GGA-PBEsol predicts that a (0001) film of TaCo3 (about 10 Å thick) has a density of electronic states g(E) within roughly 0.2 eV on either side of the Fermi level of 0.914 states/eV per atom, a spin polarization near the Fermi level of -56.64 % and a largest local spin magnetic moment μ_spin of 1.075 μB.